First-principles data

| Formula | Space group | Method | Result |
|---|---|---|---|
| FeCoIr<sub>2</sub> | No. 139 | r2SCAN | highest spin moment in any atom-centred sphere 3.12 Bohr magnetons |
| Zr<sub>3</sub>Ir<sub>2</sub>AuZn<sub>3</sub> | No. 189 | r2SCAN | abs. cross section per particle volume (small sphere in water, 400–700 nm) 14 μm²/μm³; abs. cross section per particle volume (small sphere in water, 700–1350 nm) 6.0 μm²/μm³ |
| Cu<sub>2</sub>Au<sub>2</sub>Bi | No. 127 | r2SCAN | smallest copper–copper separation d<sub>min</sub> 2.63 angstrom; shortest Cu–Au bond length 2.68 angstrom; shortest Cu–Bi bond length 2.95 angstrom |
| V<sub>2</sub>PtN | No. 166 | r2SCAN | mean Bader effective charge Q<sub>B</sub> of V 1.38 e; mean Bader effective charge Q<sub>B</sub> of Pt -1.02 e; mean Bader effective charge Q<sub>B</sub> of N -1.75 e |